r2SCAN with HSE06 band edges gives Lu on InAlP2(110) (remark: this method failed a lab check: a barrier's change between two contacts on one III–V crystal; this method failed a lab check: a barrier's change between two nitrides or other such compounds on Si or Ge) a φBn of 0.810 eV and a φBp of 1.42 eV. r2SCAN with hybrid band edges predicts that the interface between SiN0.36O1.45 and GaN (remark: a learned potential made the glass) has a valence-band edge of GaN above that of SiN0.36O1.45 of 0.627 eV. r2SCAN+rVV10 gives a LuPO4(100) (I41/amd)/InN(10-10) (P63mc) stack a work of separation of 0.813 J/m², a shortest interatomic distance across the interface of 2.31 Å and an interface dipole Δ of 0.176 eV. r2SCAN+rVV10 predicts that a Na2HgO2(001) (I4/mmm)/PbF2(110) (Fm-3m) stack, fit 2 has a work of separation of 0.470 J/m², a shortest interatomic distance across the interface of 2.37 Å and an interface dipole Δ of -1.07 eV. r2SCAN+rVV10 gives an YGa2(0001) (P6/mmm)/V2O5(001) (P21/m) stack (remark: this method failed a lab check: work of separation) a work of separation of 4.77 J/m². r2SCAN gives Ta on amorphous ZrO2 (remark: a learned potential made the glass; this method failed a lab check: effective work function on HfO₂) a gate electrode EWF of 3.96 eV. r2SCAN+rVV10 gives P63/mmc Ta3AlC2(0001) on Fm-3m TaN(100) a work of separation of 3.75 J/m², a shortest interatomic distance across the interface of 2.23 Å and a ΔΦ (Ta3AlC2 relative to TaN) of 1.93 eV. r2SCAN+rVV10 with HSE06 band edges gives the TaN(110)/1L BiOBr junction (remark: the sheet didn't stay whole; this method failed a lab check: a barrier's change between two contacts, against spectra) a φBn of 0.251 eV and a φBp of 2.86 eV. r2SCAN+rVV10 predicts that a NdAlO3(10-11) (R-3c)/BeO(10-10) (P63mc) stack has a work of separation of 1.23 J/m², a shortest interatomic distance across the interface of 1.66 Å and an interface dipole Δ of -2.38 eV. r2SCAN+rVV10 with HSE06 band edges predicts that R-3m KLaTe2(01-12) on P63/mmc MoTe2(0001), fit 2 has a valence-band edge of KLaTe2 above that of MoTe2 of -0.848 eV and a conduction-band edge of KLaTe2 above that of MoTe2 of -0.0976 eV. r2SCAN+rVV10 with HSE06 band edges gives Fm-3m Al(110) on C2/c YNbO4(010) (remark: this method failed a lab check: a barrier's change between two metals on one substrate) a φBn of 0.434 eV and a φBp of 4.75 eV. HSE06 + spin-orbit coupling gives the In0.375Al0.375Ga0.25Sb–In0.8125Ga0.1875P0.8125Sb0.1875 heterointerface, coherently strained to (110)-oriented Al0.375Ga0.625Sb a conduction-band edge of In0.8125Ga0.1875P0.8125Sb0.1875 above that of In0.375Al0.375Ga0.25Sb of -0.982 eV, a valence-band edge of In0.375Al0.375Ga0.25Sb above that of In0.8125Ga0.1875P0.8125Sb0.1875 of 0.565 eV, a calculated bandgap of In0.375Al0.375Ga0.25Sb of 0.806 eV and a calculated bandgap of In0.8125Ga0.1875P0.8125Sb0.1875 of 0.388 eV. r2SCAN+rVV10 predicts that Cu3Au(111) bonded to Ti-terminated Ti2GaC(0001) has a work of separation of 4.06 J/m², an interfacial work of adhesion (bounded above by 2γ of the metal) of 3.26 J/m², a contact angle of 0 ° and a vertical distance across the interface of 2.11 Å. r2SCAN predicts that the Hf5Si3/Ge(110) interface has an interfacial energy σ of 0.256 J/m². r2SCAN+rVV10 with HSE06 band edges gives the GeTe(11-20) (R3m)/Y2O3(110) (Ia-3) heterojunction a valence-band edge of GeTe above that of Y2O3 of 3.31 eV and a conduction-band edge of GeTe above that of Y2O3 of -1.66 eV. r2SCAN+rVV10 gives a Cu(100) (Fm-3m)/Bi4Ge3O12(110) (I-43d) stack (remark: this method failed a lab check: work of separation) a work of separation of 1.19 J/m². r2SCAN+rVV10 predicts that an IrF3(0001) (R-3c)/InF3(0001) (R-3c) stack has a work of separation of 1.88 J/m², a shortest interatomic distance across the interface of 2.01 Å and an interface dipole Δ of 1.21 eV. r2SCAN+rVV10 gives a MgO(100) (Fm-3m)/MoTe2(0001) (P63/mmc) stack, fit 2 a work of separation of 0.422 J/m², a shortest interatomic distance across the interface of 3.22 Å and an interface dipole Δ of -0.121 eV. r2SCAN+rVV10 with HSE06 band edges gives the Ge2Sb2Te5(0001) (P-3m1)/CdSe(111)A (F-43m) heterojunction a valence-band edge of Ge2Sb2Te5 above that of CdSe of 0.400 eV and a conduction-band edge of Ge2Sb2Te5 above that of CdSe of -0.658 eV. r2SCAN+rVV10 gives a BaGeF6(11-20) (R-3m)/CuGaS2(101) (I-42d) stack a work of separation of 0.230 J/m², a shortest interatomic distance across the interface of 2.35 Å and an interface dipole Δ of -0.191 eV. r2SCAN+rVV10 predicts that I4/mmm Ba2ZnN2(001) on Fd-3m Ge(100) has a shortest interatomic distance across the interface of 1.97 Å and an interface dipole Δ of -3.30 eV. r2SCAN+rVV10 predicts that a PbSe(111) (Fm-3m)/BaSe3(100) (P-421m) stack has a work of separation of 0.503 J/m², a shortest interatomic distance across the interface of 2.44 Å and an interface dipole Δ of -1.13 eV. r2SCAN+rVV10 predicts that a SrSnO3(001) (Pnma)/AlInP2(112) (P-4m2) [zincblende (110)] stack has a work of separation of 1.62 J/m², a shortest interatomic distance across the interface of 1.81 Å and an interface dipole Δ of -1.27 eV. r2SCAN+rVV10 gives an AlSb(110) (F-43m)/Ca4Bi2O(001) (I4/mmm) stack a work of separation of 0.414 J/m², a shortest interatomic distance across the interface of 2.97 Å and an interface dipole Δ of 0.962 eV.